Computed values

| Crystal | Symmetry | System | Method | Remark | Result |
|---|---|---|---|---|---|
| Sc2YAlO6 | R-3 | - | DFT-PBEsol | - | enthalpy of formation -3.37 eV atom⁻¹ |
| Sr2WCO6 | P-1 | - | vdW-DF-cx | doubtful | directional harmonic mean hole mass ⟨1/m_h*⟩⁻¹ 0.312 m0 |
| Y2CoRh2Ge | C2/m | - | DFT-HSE06 | - | volume per atom 16.9 A^3/atom |
| tetragonal MgTiCu4In2 | P4/mmm, tetragonal | - | DFT-r2SCAN | - | electrical resistivity at 300 K 18.2 uOhm cm |
| tetragonal B2NAs | P-4m2, tetragonal | uniaxial strain ∥ [001]: +1.6%, transverse dimensions constant | DFT-HSE06 | - | computed electronic band gap 0.71 eV |
| orthorhombic Sn3PbSi2 | Imm2, orthorhombic | - | optB88-vdW | - | volume per atom 31.8 A^3/atom |
| orthorhombic SrSe4 | Cmmm, orthorhombic | - | DFT (LDA) | - | computed electronic band gap 0.00 eV |
| HfZrO4 | P21/c | - | DFT-r2SCAN | without LO-TO splitting | top zone-centre optical mode 797 1/cm |
| Cd2Sn3O8 | C2/m | at 6 GPa | DFT-r2SCAN | without LO-TO splitting | top zone-centre optical mode 672 1/cm |
| PtCu2 | I4/mmm | - | DFT (LDA) | - | D(E) averaged from about 0.2 eV below to about 0.2 eV above E_F 0.353 states/eV per atom; mean Fermi velocity ⟨v_F⟩ 8.182 10⁵ m/s |
| rhombohedral SnGe3Se2Te2 | R3m, rhombohedral | - | DFT-r2SCAN | - | CBM effective mass 0.29 m0 |
| monoclinic MgZn3S4 | Pm, monoclinic | - | MACE-MPA-0 (machine-learned potential) | - | enthalpy of formation -0.96 eV atom⁻¹ |